Q: What does SevenNet-l3i5 (machine-learned potential) give for Y3CuO6 (P-1)?
A: The VRH shear modulus G is 59.75 GPa, the polycrystalline Young's modulus (Hill) is 156.4 GPa, the Hill-averaged Poisson ratio is 0.309, the polycrystalline longitudinal sound velocity is 6.368 km/s, the vt (polycrystal) is 3.351 km/s and the elastic-constant Debye temperature TD is 470.8 K.

Task: estimate the DFT-r2SCAN result for the (001) surface of HfCoSi2 (Cmcm) (13.6 Å film).
Answer: mean nearest-neighbor separation 2.349 angstrom, vertical distance between the film's topmost and bottommost nuclei 11.86 angstrom and closest atom–atom distance 2.115 angstrom

Task: estimate the HSE03 result for the (110) surface plane of FeB-type zirconium monosilicide (d_slab = 6.6 Å).
Answer: workfunction 3.92 eV

Task: estimate the DFT-r2SCAN result for tantalum-site niobium (Nb_Ta) (site 3 of 3) in trigonal Ta-Mo compound Ta5Mo4 (P-3m1, No. 164) (site fraction 1/20).
Answer: lattice parameter a 4.562 angstrom, cell length c 8.383 angstrom, mean distance between the dopant and its 14 nearest neighbours 2.988 angstrom and volume change per atom -0.006 %

Q: What does DFT (LDA) give for manganese-site gallium (Ga_Mn) in tetragonal yttrium manganese selenide (Y2MnSe4) (I41/amd, No. 141) (site fraction 1/4) (remark: doubtful: the moment doesn't fit the electron count, so bands are partly filled on this k-mesh)?
A: The total spin moment per cell is 14.89 Bohr magnetons and the largest single-site spin moment (m_max) is 4.678 Bohr magnetons.

Q: What does DFT-r2SCAN give for orthorhombic copper mercury aluminum selenide (CuHg2AlSe4) (Pmn21, No. 31) (remark: doubtful: the gap is so narrow that the bands may be inverted)?
A: The electron band mass is 0.04 mₑ.

Task: estimate the DFT-r2SCAN result for the neutral germanium self-interstitial (Ge_i) in hexagonal niobium germanide (Nb5Ge3) (P63/mcm, No. 193) (32 atoms per supercell).
Answer: maximum host-atom displacement 0.167 angstrom

Q: What does r2SCAN+rVV10 give for cubic ordered Cd0.25Hg0.75S (Pm-3m, No. 221) (remark: doubtful)?
A: The Im(ñ) at 589 nm is 0.362.

Q: What does DFT-HSE06 give for Cs3AuO (P63/mmc)?
A: The theoretical Eg is 2.43 eV.

Q: What does vdW-DF2 give for W substituting for Mo in Ba2YMoO6 (Fm-3m) (1 in 4) (remark: doubtful: it includes the strain energy of another functional's geometry)?
A: The energy of substitution is -0.59 eV.

Task: estimate the HSEsol result for the (101) surface plane of tetragonal lanthanum palladium oxide (La2PdO2) (I4/mmm, No. 139) (d_slab = 11.3 Å).
Answer: E_vac − E_VBM 2.05 eV

Q: What does DFT-HSE06 give for CaPb4S5 (Immm)?
A: The electron band mass is 0.27 mₑ.

Task: estimate the MACE-MPA-0 (machine-learned potential) result for orthorhombic TeSO4 (Ima2, No. 46).
Answer: VRH shear modulus G 17.75 GPa, polycrystalline Young's modulus (Hill) 45.28 GPa, highest Gamma-point phonon wavenumber of the calculated cell 878.8 1/cm, Hill-averaged Poisson ratio 0.275, polycrystalline longitudinal sound velocity 3.845 km/s and vt (polycrystal) 2.141 km/s

Task: estimate the B3LYP result for monoclinic CaCu3Si2Ge2O12 (C2/m, No. 12).
Answer: magnetization M 0.15 μB/atom

Task: estimate the DFT-r2SCAN result for cubic Dy-Tl compound DyTl (Pm-3m, No. 221).
Answer: DOS within ~0.4 eV of EF 2.582 states/eV per atom, spin polarization P close to the Fermi level -76.69 % and largest single-site spin moment (m_max) 4.702 Bohr magnetons

Task: estimate the DFT-HSE06 result for rhombohedral calcium nickel sulfide (Ca4NiS6) (R-3c, No. 167).
Answer: electron band mass 0.36 mₑ

Q: What does DFT-r2SCAN give for the (0001) surface of Pt3Ag2 (P-3m1) (11.8 Å film)?
A: The mean nearest-neighbor separation is 2.766 angstrom, the vertical distance between the film's topmost and bottommost nuclei is 9.541 angstrom and the closest atom–atom distance is 2.766 angstrom.

Task: estimate the DFT-PBEsol result for a neutral missing bismuth atom (v_Bi) in orthorhombic Na3Sr2CaSb2Bi (Amm2, No. 38) (36 atoms per supercell) (remark: doubtful).
Answer: total spin moment per cell 0.333 Bohr magnetons and largest single-site spin moment (m_max) 0.017 Bohr magnetons

Q: What does r2SCAN+SOC give for the (100) surface plane of monoclinic Ag-Al compound Ag3Al (C2/m, No. 12) (d_slab = 6.0 Å)?
A: The workfunction is 4.33 eV.

Task: estimate the MACE-MPA-0 (machine-learned potential) result for monoclinic ordered OsOBr0.5Cl1.5 (C2, No. 5) (remark: doubtful: it includes the strain energy of another functional's geometry).
Answer: heat of formation -0.75 eV/atom

Q: What does r2SCAN+rVV10 give for VMn2Ga (Fm-3m) (remark: doubtful)?
A: The magnetization M is 1.09 μB/atom.
Measurements on VMn2Ga (Fm-3m) find a saturation moment per atom of 0.415 μB (L2_1).

Task: estimate the DFT-PBEsol result for the (10-10) surface of Rh2NiZn3 (P-3m1) (7.2 Å film).
Answer: workfunction 4.70 eV

Task: estimate the rVV10 result for germanium-site aluminum (Al_Ge) in stannite-type copper zinc germanium selenide (site fraction 1/4).
Answer: theoretical gap between the highest occupied and lowest unoccupied levels 0.000 eV

Q: What does DFT-r2SCAN give for the (10-10) surface plane of trigonal Co-Ni-Ga compound CoNi2Ga6 (P-3m1, No. 164) (d_slab = 10.4 Å)?
A: The surface energy is 1.51 J/m².